Calculated properties

HSE06 hybrid DFT run on monoclinic ZrO2 [P21/c], Cl on O's site next to Ga on Zr's site, charge -1, spin 1/2, on the O site with 3 Zr at a mean 2.09 Å, about C1 symmetry, nucleus: O with 4 Zr at 2.12 to 2.30 Å, 2.12 Å from the atom with the most spin (remark: this charge is never the stable one) finished: principal ¹⁷O hyperfine value (smallest in size) = 6.55 MHz, principal ¹⁷O hyperfine value (middle in size) = 9.06 MHz, principal ¹⁷O hyperfine value (largest in size) = -12.0 MHz, core-polarization part of the isotropic ¹⁷O hyperfine coupling = 3.09 MHz
DFT (PBEsol) run on polar orthorhombic (Pca21) HfO2 with Sr on 6.25% of the cation sites and compensating vacancies on 3.12% of the O sites, on a (111) polar-phase template at -2% epitaxial strain, in its own energetically favored orientation, one Hf30Sr2O62 quasirandom configuration (remark: not checked against measurements) finished: calculated band gap (counting any defect levels) = 3.8 eV
DFT (PBEsol) run on Si-site Cu substitution at the coincidence interface joining Pnma NiSi(010) to Ta-terminated WC-type TaN(0001), solute coverage 1 atom per 1.42 nm², 5:19 coincidence cell, 7.4° rotation, TaN strained 3.5% and -3% (remark: not checked against measurements; an idealized interface, with no sites tried inside the TaN) finished: segregation energy from a substitutional site in bulk NiSi (negative if bound) (most stable site) = -0.90 eV
rev-vdW-DF2 run on Al(CH3)3Br* on Al-terminated D0₂₃ (tI16) ZrAl3(110) finished: shortest bond from adsorbate Br to surface Al = 2.59 Å, Al-Br bond length within the adsorbate = 2.82 Å, longest Al-C bond length within the adsorbate = 1.99 Å
DFT (PBEsol) run on hydroxylated (101) face of α-cristobalite SiO2 with 4.9 OH nm⁻² present as single silanols, band of the O-H stretch of hydrogen-bonded OH bonded to Si (the higher in wavenumber of 2 such; one mode per cell) at the reacting site after the step Hf-O-H* + GaMe3 → Hf-O-GaMe2* + CH4 (earlier: HfCl4 binds at O-H and loses Cl as HCl, then H2O replaces the grafted group's Cl with OH, releasing HCl (three times)), cell covering 1.6 square nanometres (remark: not checked against measurements; the product may have lower forms; rough, from few k-points) finished: infrared intensity (per cell, summed over both in-plane directions) = 1500 km/mol
r2SCAN+rVV10 run on amorphous MgSiO3, reaction Si-O + H2 → Si-H + H-O of one molecule with one Si-O bond, at one 1.62 Å bond picked for a low product, with the attacked Si bonded to 4 O, and the leaving O to 1 Si and 2 Mg at angles of 91° and 170° to the bond, at the transition state (remark: a learned potential made the glass; other bonds change too) finished: Bader charge of the attacked Si = 3.16 e, Bader charge of the leaving O = -1.50 e, Bader charge of the molecule's attacking H = -0.58 e, Bader charge of the transferred H = 0.46 e
transition-state theory with Eckart tunneling on PW6B95-D3(BJ)//ωB97X-D3(BJ) run on homogeneous gas-phase silylation step HfI4 + Si2Cl6 → Hf(SiCl3)I3 + SiCl3I (remark: not checked against measurements) finished: log10 of the rate constant in cm³ molecule⁻¹ s⁻¹ (100 °C, high-pressure limit) = -37.1, log10 of the rate constant in cm³ molecule⁻¹ s⁻¹ (200 °C, high-pressure limit) = -32.6, log10 of the rate constant in cm³ molecule⁻¹ s⁻¹ (300 °C, high-pressure limit) = -29.6, log10 of the rate constant in cm³ molecule⁻¹ s⁻¹ (400 °C, high-pressure limit) = -27.5
LC-ωPBE-D3(BJ)/SMD//B3LYP-D4 run on the aqueous cleavage of the Si-O bond of SiH2(GeH3)-OH (a cluster model of SiGe) by water, 3 further explicit waters, in pure water, associative path (remark: this method missed its lab check) finished: Gibbs energy barrier at 25 °C (largest rise from the reactants or any minimum reached first) = 100.6 kJ/mol, log10 of the Eyring rate per bond in s⁻¹ (25 °C, in pure water) = -4.8
PBEsol on HSE06 geometries run on Al2O3 on Al0.25Ga0.75N(0001), interstitial H (charge +1; 5.4 Å into the Al0.25Ga0.75N from the interface at the N face (000-1) of Al0.25Ga0.75N; nearest its centre are H at 0.0 Å, N at 1.0 Å and Ga at 1.9 Å) in a stack (remark: atoms' shifts narrowly missed their lab check; one small model of the interface; the glass has partly ordered) finished: initial-state N 1s binding-energy shift caused by the defect (one atom 3.0 Å from the defect's centre, the lower in value of 2 sorts there) = 0.35 eV, initial-state N 1s binding-energy shift caused by the defect (one atom 3.0 Å from the defect's centre, the higher in value of 2 sorts there) = 0.65 eV, initial-state N 1s binding-energy shift caused by the defect (one atom 3.1 Å from the defect's centre) = 0.37 eV, initial-state Ga 2p binding-energy shift caused by the defect (mean over 2 atoms 3.2 Å from the defect's centre) = 0.40 eV, initial-state N 1s binding-energy shift caused by the defect (one atom 3.2 Å from the defect's centre) = 0.34 eV, initial-state N 1s binding-energy shift caused by the defect (one atom 3.3 Å from the defect's centre) = 0.36 eV
r2SCAN meta-GGA run on AlN [P63mc], H substituting for N at a c-type threading screw dislocation (TSD), screw dislocation, b = [0001], line parallel to b, lowest-energy core configuration found, 1 defect per 10.0 Å of dislocation length finished: distance from H to its nearest atom (in the bulk, charge +2) = 2.02 Å, Löwdin charge of H (in the bulk, charge +2) = -0.23 e
transition-state theory on RPBE with PBEsol's prefactor run on individual Ir adatom on Ti(0001) at +3% (tensile) in-plane biaxial strain (remark: not checked against measurements; the prefactor is assumed, and may be tenfold off) finished: rate per path of exchange with a surface atom (25 °C) = 3.4e-10 s⁻¹, rate per path of exchange with a surface atom (100 °C) = 8.3e-06 s⁻¹, rate per path of exchange with a surface atom (250 °C) = 0.84 s⁻¹
HSE06-D3(BJ)//r2SCAN+rVV10 with a CCSD(T) cluster correction run on (100)-oriented Si0.5Ge0.5 with a 2×1 surface whose dimer atoms each carry one H, etch step H(g) → H (on the site's neighbour Si), with none of the surface's bonds parted (the first reaction of H• near the Si-Si back bond of (*Si)2SiH2; once the site has reacted with 1 H2), near the site: one Si that starts bonded to Si at 2.35, Si at 2.36, Si at 2.39 and Ge at 2.41 Å, 1.22 nm² cell (remark: not checked against measurements; one random arrangement of the alloy) finished: reaction energy (from the separated reactants to the product) = -0.55 eV
HSE06 ΔSCF on r2SCAN geometries run on amorphous phase of In-Ga-Zn-O with 1:1:2 cation stoichiometry, In atom (with a share of the trapped electrons; neighbours O at 2.15, 2.24, 2.25 and 2.37 Å; nearest metal Ga at 2.76 Å; 2.87 Å from the defect) at interstitial H (charge -1; as a hydroxyl; nearest metals Zn at 2.4 Å, In at 2.6 Å, In at 2.7 Å, Ga at 2.9 Å and Zn at 2.9 Å) (remark: not checked against measurements; a learned potential made the glass; it may ionize in a larger cell; metals trap two of the electrons, and in HSE06 such forms are almost never as stable as charge +1; includes a lasting rearrangement of the glass; without the cell's charged background, about 0.2 eV higher per unit of positive charge) finished: core-level In 3d binding-energy shift (relative to its element's mean in the defect-free film) = -0.53 eV
r2SCAN+rVV10 run on β-Si3N4(0001) with 6.0 NH2 and 6.0 NH per nm², etch step (*N)2Si(OH)2 + H2O(g) + NH3(g) → (*N)Si(OH)3 + *NH + NH3(g) (H2O breaking the Si-N back bond, with NH3 as the proton's relay; once the site has reacted with 1 H2O; the site also has a dative bond to *NH2), 1.50 nm² cell (remark: this method missed its lab check on barriers; a barrierless path may exist; a higher saddle may lie on the way; a lower path may exist; other bonds change too; the saddle covers only a later part of the step) finished: activation barrier (from the adsorbed state) = 2.56 eV, transition-state energy (relative to the separated reactants) = 1.54 eV
r2SCAN with HSE06 band edges + a polaron self-interaction correction run on α-AlF3 [R-3c], Ca on Al's site (remark: such peaks were too low in GaN; this method missed its lab check on levels) finished: emission peak if radiative (electron capture at charge 0) = 4.99 eV
ωB97M-V/SMD//B3LYP-D4 run on first intermediate in the aqueous cleavage of the Si-Ge bond of Si(GeH3)3-GeH3 (a cluster model of SiGe) by F⁻ with NH4⁺, 3 further explicit waters, etchant at 1 mol/L, its parts already together, associative path; at this point: adduct finished: Si-Ge Wiberg bond order (bond to the leaving group) = 0.95, intrinsic atomic orbital charge on the central Si = 0.38 e, intrinsic atomic orbital charge on the leaving Ge = 0.21 e, Si-F Wiberg bond order (new bond) = 0.29
HSE06 hybrid DFT run on an Al vacancy near the interface of pseudomorphic Al0.25Ga0.75N on GaN(0001), 4.2 Å into the Al0.25Ga0.75N from interface 1, the Ga face, (0001), of GaN against Al0.25Ga0.75N, at a site bonded to 4 N (remark: one site in one model; a metastable level; the defect moves or rebonds away from this site; a broken-symmetry spin state; this method missed its lab check; includes rebonding) finished: vertical level above valence band of GaN (charge +2 to +1) = 2.03 eV, relaxation energy after the vertical transition (charge +2 to +1) = 0.96 eV, mass-weighted displacement ΔQ between the charge states (+2/+1) = 12.1 amu^½ Å
DD-PBE0 on HSE06 geometries run on wurtzite GaN, Be_Ga–As_N pair, charge 0, spin 1/2, about Cs symmetry, nucleus: As with 1 Be at 2.28 Å and 3 Ga at 2.29 to 2.30 Å, part of the defect and with the most spin (remark: the isotropic part lacks core polarization) finished: isotropic ⁷⁵As hyperfine coupling a = 179 MHz, axial ⁷⁵As hyperfine coupling b (A∥ = a + 2b) = 190 MHz
G0W0@r2SCAN + r2SCAN+rVV10 relaxation energies run on 3R-MoS2 [R3m], Pt on Mo's site (remark: spin-orbit coupling matters here, and is left out; less sure for a partly filled d or f shell; a charge may not be stable; not converged with the cell's size; not checked against measurements) finished: transition level above valence band (-1/-2) = 1.24 eV
r2SCAN meta-GGA run on GaN with dual cation substitution by Sr (8.33%) and Hf (8.33%) in the layered-hexagonal (h-BN-type) phase, layers held planar, relaxed lattice parameters and positions (zero stress), one Ga40Sr4Hf4N48 SQS, no configurational averaging (remark: not checked against measurements) finished: energy relative to the wurtzite phase = 390.5 meV per formula unit
r2SCAN meta-GGA run on amorphous phase of In-Ga-Zn-O with 1:3:6 cation stoichiometry, O atom (bonded to 2 Ga and 1 Zn; 3.38 Å from the defect) at an O vacancy with one H 3.7 Å away (charge -1; as H on metal; the missing O was bonded to 1 Ga and 3 Zn; the metals nearest to the vacant site are Ga at 1.3 Å, Ga at 1.7 Å, Zn at 2.3 Å, Zn at 3.3 Å and Zn at 3.4 Å) (remark: not checked against measurements; a learned potential made the glass; metals trap two of the electrons, and in HSE06 such forms are almost never as stable as charge +1; without the cell's charged background, about 0.2 eV higher per unit of positive charge; with the core hole its sign may differ) finished: initial-state O 1s binding-energy shift (relative to its element's mean in the defect-free film) = 0.40 eV, initial-state O 1s binding-energy shift (relative to the same atom without the defect) = -0.14 eV
a mean-field microkinetic model on r2SCAN+rVV10//rev-vdW-DF2 (worse than guessing on published processes) run on three-step thermal ALD of W on W(110): W((CH3)3CN)2(N(CH3)2)2, O2, CH3OH, in that order, doses: 10 Pa for 2 s then 100 Pa for 10 s then 100 Pa for 10 s, with 5 s purges (remark: this model missed its lab check; the model has no sink for the precursor's carbon, so any that stays limits growth; saturation is unsure, as dense layers rebuild the surface; no growth of W, with solid WO2 favoured; that may be false, as this functional puts deposition too far uphill) finished: net W growth per cycle (100 °C) = 0.00 atoms/nm²
ωB97X-D3(BJ) run on the gas-phase insertion TiBr4 + GeH2 → Ti(GeH2Br)Br3 finished: activation entropy at 298 K and 1 bar (from separated reactants, singlet path) = -135.8 J/(mol K), zero-point contribution to the activation enthalpy (from separated reactants, singlet path) = 6.6 kJ/mol
optB86b-vdW on r2SCAN geometries run on Ti2AlC [P63/mmc], interstitial Pd (Pd_i) diffusion (remark: not checked against measurements) finished: migration barrier (within the (001) plane) = 0.45 eV, upper bound on the migration barrier (in all three dimensions) = 7.41 eV, solution energy at the highest saddle (against bulk Pd) = 0.27 eV